Calculated properties

Formula; Space group; System; Theory; Remark; Result
In-Ga-Zn oxide (amorphous, 1:3:6 metal atomic ratio); -; O atom (neighbours Zn at 1.83 Å (which has 3 O), Zn at 1.90 Å (4 O), Zn at 1.96 Å (4 O)), quenched, defect-free, sample ID 1, 1 eV broadening applied, energy calibrant: measured ZnO peak; r2SCAN with a full core hole; "not checked against measurements; a learned potential made the glass"; "maximum cross-section σ_max of the 1st of 3 O K-edge absorption peaks 1.00 Mb; X-ray absorption cross-section σ at the 2nd of 3 O K-edge peaks 0.78 Mb; oxygen K-edge X-ray absorption cross section at peak 3 of 3 0.50 Mb"
OH-terminated amorphous HfO2 (6.7 OH nm⁻²); -; "surface O atom (bonded to 3 Hf, and to Cl of the adsorbate; 2.5 Å below the adsorbate-free surface's top heavy atom) beside intact adsorbed ClF3, coverage 0.84 × 10¹⁴ cm⁻²"; r2SCAN on r2SCAN+rVV10 geometries; "one small patch, and a learned potential made the glass; at best metastable, as a reacted form is lower"; "net Bader charge of the oxygen atom in the ground state -1.13 e; QTAIM charge of O in the presence of the core hole, including the hole's charge -0.74 e"
amorphous Ga-Zn oxide (Ga:Zn = 2:1); -; "O atom (of a hydroxyl; neighbours Zn at 1.95 Å (which has 4 O), Zn at 2.04 Å (2 O), Zn at 2.08 Å (5 O); H at 0.995 Å; 0.99 Å from the defect) at interstitial H (charge -1; as a hydroxyl; nearest metals Zn at 2.4 Å, Zn at 2.5 Å, Zn at 2.6 Å, Zn at 2.8 Å and Ga at 2.8 Å)"; r2SCAN; "such values missed their lab check; a learned potential made the glass; metals trap two of the electrons, and in HSE06 such forms are almost never as stable as charge +1; includes a lasting rearrangement of the glass"; "electric quadrupole coupling constant C_Q of the O-17 nucleus -4.23 MHz; quadrupolar asymmetry 0.15"
disilicon dinitride oxide; Cmc2_1, #36; Ni interstitial defect; r2SCAN with HSE06 band edges; "a lower state may be missing; less sure for a partly filled d or f shell; an unsure finite-size correction; the host's gap may be too narrow"; "(+2/+1) defect level above the top of the valence band 1.45 eV; (+2/+1) defect level below the bottom of the conduction band 5.17 eV"
gas-phase dissociative electron attachment e⁻ + GeHEt → GeEt + H⁻; -; -; B2GP-PLYP-D3(BJ)//ωB97X-D3(BJ); not checked against measurements; thermochemical reaction threshold ΔE(0 K) 2.32 eV
amorphous In-Ga-Zn oxide (In:Ga:Zn = 5:1:3); -; In atom (bonded to 5 O at 2.08 to 2.37 Å), defect-free, quenched sample 4; r2SCAN with semicore states; "such values missed their lab check, which had only other elements; a learned potential made the glass"; ¹¹⁵In C_Q 187 MHz
wz-AlN:Zn,Ge with 12.5% Zn and 12.5% Ge as percentages of all cation sites; -; fully relaxed, single Al36Zn6Ge6N48 SQS; r2SCAN+rVV10; -; c-axis longitudinal speed of sound under open-circuit conditions 9.91 km s⁻¹
silicon; -; substitutional Co, charge 0, spin 1/2, about C3v symmetry, nucleus: Si with 1 Co at 2.31 Å and 3 Si at 2.35 Å, 2.31 Å from the atom with the most spin; r2SCAN on HSE06 geometries; "not fully relaxed; may be spin-contaminated"; spin-up minus spin-down electron count in the atom's Voronoi cell 0.118 electrons
gas-phase reaction YCp3(py) → YCp3 + pyridine; -; py: pyridine; PBE0-D3(BJ); not checked against measurements; "bond dissociation enthalpy (BDE) at 298 K 68.1 kJ/mol; molar reaction entropy Δ_rS_m at 298 K and 1 bar 158 J/(mol K)"
Si0.5Ge0.5(100)-(2×1):H (1 H per dimer atom); -; reaction Ge-H* + Ge2H6 → Ge-GeH2(GeH3)* + H2, 1.22 nm² periodic slab, gas held at 10 Pa; transition-state theory on HSE06-D3(BJ)//r2SCAN+rVV10; "r2SCAN+rVV10 missed its lab check on sticking probabilities; a lower path may exist; one random arrangement of the alloy"; "Arrhenius activation energy of the reaction from the adsorbed state at 250 °C 1.92 eV; lg(k/s⁻¹) for the reaction starting from the adsorbed state, 250 °C -6.1; lg(k_rev/s⁻¹), T = 250 °C -11.2; log10 γ (γ = reaction probability per collision) at 250 °C -17.5"
Si3N4/Al0.25Ga0.75N (polar faces); -; "N atom (bonded to 3 Si at 1.73 to 1.80 Å; 1.8 Å from the defect's centre; 1.7 Å into the amorphous Si3N4 from the interface at the N face (000-1) of Al0.25Ga0.75N) at a Si dangling bond (backed by three N) (charge +1; 0.6 Å into the amorphous Si3N4 from the interface at the N face (000-1) of Al0.25Ga0.75N) in a stack"; r2SCAN ΔSCF on HSE06 geometries; "atoms' shifts narrowly missed their lab check; one small model of the interface; includes this model's interface dipole"; N 1s CLS vs. the mean BE in the defect-free Al0.25Ga0.75N interior 1.13 eV
antipolar Pbca Hf0.5Zr0.5O2 co-doped with 6.25% La and 3.12% Ge on the cation sublattice and charge-compensated by 1.56% vacancies on the O sublattice; -; fully relaxed, single Zr15Hf14La2GeO63 SQS; PBEsol; not checked against measurements; relative energy with respect to the ferroelectric Pca2_1 phase -7.7 meV per formula unit
InGaZnO4; P2/m; Os on Ga's site, Ga and Zn ordered in rows, charge +2, spin 1/2, about Cs symmetry, nucleus: O with 1 Os at 1.98 Å and 3 In at 2.25 to 2.28 Å, 1.98 Å from the atom with the most spin; HSE06; -; PAW-sphere p spin population of the atom 0.038 electrons
gaseous [InI3]2; -; name: indium triiodide dimer; PBE0-D3(BJ)//ωB97X-D3(BJ); "not checked against measurements; probably a little low, as the bonds to iodine come out too short"; "vertical electron affinity 1.72 eV; vertical detachment energy of the anion 3.61 eV"
Ba2HfO4 member of the Ruddlesden-Popper homologous series; -; space group I4/mmm, zero stress; PBEsol; not checked against measurements; "lowest Γ-point optical phonon frequency (28-atom cell, no LO-TO splitting) 35 cm⁻¹; highest Γ-point optical phonon frequency (28-atom cell, without LO-TO splitting) 800 cm⁻¹"
clean Cu(111); -; reaction SiH2I2 → SiHI2* + H*, surface cell area 0.88 nm²; r2SCAN+rVV10; -; "QTAIM charge of the reacting Cu atom at the transition state -0.06 e; QTAIM charge of the reacting Si atom at the transition state 1.57 e; QTAIM charge of the reacting H atom at the transition state -0.31 e"